bare Cu(111) substrate, ordered monolayer of the carboxylic acid C19H38O2 (R-COOH → RCOO* + ½ H2, R = octadecyl)
functional: r2SCAN+rVV10 on rev-vdW-DF2 geometries
remark: this kind of calculation missed its lab check
energetically most favorable coverage on a per-molecule basis (out of 3.64, 4.55 and 5.21): 5.21 molecules/nm²